## Al2PAs (P3m1), +3% uniaxial strain along [0001]
PET-OMAD-S (machine-learned potential) results
strain-induced change in total energy: 7.616 meV per atom
uniaxial stress (tension positive): 3.759 GPa

## TiPdSi$_2$ (#11), -1.2% biaxial strain in the (100) plane
PET-OMAD-S (machine-learned potential) results
strain-induced change in total energy: 1.489 meV per atom
mean in-plane stress (negative in compression): -1.370 GPa

## alpha-cristobalite SiO2 (P41212), +1.2% biaxial strain in the (001) plane
BKS (force field) results
strain-induced change in total energy: 0.894 meV per atom
mean in-plane stress (negative in compression): 0.927 GPa

## CuP$_2$ (#14), +0.5% biaxial strain in the (010) plane
DFT (PBE) results
strain-induced change in total energy: 0.235 meV per atom